Simulation summary

1. O6 Pb1 Sr2 Zr1 (Pmm2, no. 25): PBEsol formation enthalpy -2.5 eV per atom
2. Al1 Ga1 In2 S6 (P6̄m2, no. 187): LDA formation enthalpy -0.7 eV per atom
3. Li4GeCS6 (Cm): PET-MAD-S 1.6 (machine-learned potential) formation enthalpy -0.8 eV per atom
4. TiMo2NiGe8 (Pm): PBEsol (remark: doubtful: it includes the strain energy of another functional's geometry) formation enthalpy -0.2 eV per atom
5. Hg6 Mg2 S1 Se1 Te6 (R3m, no. 160): PBEsol formation enthalpy -0.3 eV per atom
6. LaYAl2O6 (P4/mmm): revPBE (remark: doubtful: it includes the strain energy of another functional's geometry) formation enthalpy -3.1 eV per atom
7. rock-salt sodium bromide: PET-MAD-S 1.6 (machine-learned potential) formation enthalpy -1.9 eV per atom [lab value: formation enthalpy -361.4 kJ/mol (B1, 298 K)]
8. Ga2 Ge2 Se5 (P3̄m1, no. 164): PET-OMAD-S (machine-learned potential) (remark: doubtful: it includes the strain energy of another functional's geometry) formation enthalpy -0.3 eV per atom
9. Al7 Co3 Pt6 Sc5 (P6̄, no. 174): PBE formation enthalpy -0.8 eV per atom
10. spinel Y₂ZnSe₄: PBE formation enthalpy -1.5 eV per atom
11. ordered MoS₁.₅Se₀.₅ (P6̄m2, no. 187), P6̄m2 ordering, 15% unlike pairs: r2SCAN (remark: doubtful: it includes the strain energy of another functional's geometry) formation enthalpy -0.9 eV per atom
12. wurtzite zinc sulfide: PET-OMat-S (machine-learned potential) formation enthalpy -0.8 eV per atom [lab value: ZnS (sphalerite, F-43m): formation enthalpy -206 kJ/mol (298 K)]
13. K2 Nb1 O6 Ta1 (Fm3̄m, no. 225): r2SCAN formation enthalpy -2.8 eV per atom
14. La2 O7 Sc1 Ta1 (Cmmm, no. 65): r2SCAN (remark: doubtful: it includes the strain energy of another functional's geometry) formation enthalpy -3.5 eV per atom
15. LaRhGa3 (I4mm): r2SCAN formation enthalpy -0.8 eV per atom
16. C3 Ge2 Sn5 (R3m, no. 160): rSCAN (remark: doubtful: it includes the strain energy of another functional's geometry) formation enthalpy 0.7 eV per atom
17. wolframite-type scandium tantalate (P2/c, no. 13): MACE-MPA-0 (machine-learned potential) formation enthalpy -3.4 eV per atom
18. CdHgZn2S4 (P1), P1 order with 58% unlike pairs: PBE (remark: doubtful: it includes the strain energy of another functional's geometry) formation enthalpy -0.6 eV per atom
19. Ag4 P1 Sb1 Sr1 (R3m, no. 160): PBEsol formation enthalpy -0.3 eV per atom
20. TaReTe4 (P-6m2): r2SCAN (remark: doubtful: it includes the strain energy of another functional's geometry) formation enthalpy -0.1 eV per atom
21. Mn7Zn6Ge2 (Fd-3m): PBE formation enthalpy 0.1 eV per atom
22. GeBi3SbTe7 (P3m1): r²SCAN+rVV10 formation enthalpy -0.2 eV per atom
23. Ag2CdMnCl6 (R3): PBEsol formation enthalpy -0.8 eV per atom
24. S6 Ti1 W1 Zr1, sheet: PBE formation enthalpy -1.1 eV per atom